{"formula": "Ga dangling bond with three N back-bonds plus an added F atom near the interface between Si3N4 and the polar faces of Al0.25Ga0.75N", "case": "depth 0.6 Å in Al0.25Ga0.75N from interface 1 between metal-polar (0001) Al0.25Ga0.75N and Si3N4", "xc": "HSE06", "remark": "one site in one model; the defect moves or rebonds away from this site; the site was built around H, so may be tight; a lower structure may be missing; the passivant also bonds to other atoms; not checked against measurements", "energy gained by moving F from an interstitial site 6.0 Å into Al0.25Ga0.75N to the bound site, E_F at the conduction-band edge of Al0.25Ga0.75N [eV]": 1.86}